DFT results

Aluminum-site carbon complexed with aluminum-site carbon in α-aluminum oxide (charge -2, Ci symmetry, local vibrational mode: the 4th highest of 5, shared by the defect's C and C) was studied in r²SCAN (remark: its lab check passed, but had no case like this), where its isotope shift of the harmonic wavenumber (¹³C in place of ¹²C at both of the defect's C) equals -23.0 cm-1.

Phosphorus-site carbon complexed with phosphorus-site carbon in zinc-blende indium(III) phosphide (charge +2, Cs symmetry, local vibrational mode: the 3rd highest of 5, in a phonon gap) was studied in r²SCAN (remark: its lab check passed, but had no case like this; less sure, as it changed much with one k-point), where its isotope shift of the harmonic wavenumber (¹³C in place of ¹²C at both of the defect's C) equals -7.6 cm-1.

Within r²SCAN, oxygen-site nitrogen complexed with oxygen-site nitrogen in bixbyite scandia (charge +2, C2 symmetry, local vibrational mode: the only one, mainly a stretch of N-N) (remark: its lab check passed, but had no case like this) is found to have an isotope shift of the harmonic wavenumber (¹⁵N in place of ¹⁴N at both of the defect's N) of -49.4 cm-1.

Oxygen-site nitrogen complexed with yttrium-site aluminum in cubic yttria [Ia-3, no. 206] (charge +4, C1 symmetry, local vibrational mode: the 3rd highest of 6) was studied in r²SCAN (remark: its lab check passed, but had no case like this), where its isotope shift of the harmonic wavenumber (¹⁸O in place of ¹⁶O at an O 1.73 Å from the defect's Al) equals -16.4 cm-1.

Within r²SCAN, hydrogen at an interstitial site complexed with lanthanum-site silicon in hexagonal lanthana [P-3m1, no. 164] (charge 0, Cs symmetry, local vibrational mode: the 2nd highest of 7) is found to have an isotope shift of the harmonic wavenumber (D in place of the defect's H) of -245.0 cm-1, a harmonic H/D wavenumber ratio (D in place of the defect's H) of 1.366, an isotope shift of the harmonic wavenumber (³⁰Si in place of ²⁸Si at the defect's Si) of -1.0 cm-1 and an isotope shift of the harmonic wavenumber (¹⁸O in place of ¹⁶O at an O 1.65 Å from the defect's Si) of -1.3 cm-1.

Within r²SCAN, hydrogen at an interstitial site complexed with nitrogen-site carbon in wurtzite aluminum nitride [P6$_3$mc, no. 186] (charge +4, C1 symmetry, local vibrational mode: the 3rd highest of 4, a bend or wag of H across its bond to C) (remark: the structure may be metastable in r2SCAN) is found to have an isotope shift of the harmonic wavenumber (¹³C in place of ¹²C at the defect's C) of -4.3 cm-1 and an isotope shift of the harmonic wavenumber (¹⁵N in place of ¹⁴N at an N 1.64 Å from the defect's C) of -2.0 cm-1.